First-principles data

Task: estimate the HSE06 result for sphalerite-type CdTe.
Answer: computed smallest direct gap 1.589 eV
Measurements on CdTe (F-43m) find a band gap of 1.5 eV (bulk).

Q: What does PBEsol give for zinc-blende GaSb (pressurized to 2 GPa)?
A: The computed smallest direct gap is 0.268 eV.
When GaSb (cubic, F-43m) at ambient pressure is measured, the band gap is 0.7 eV (300 K).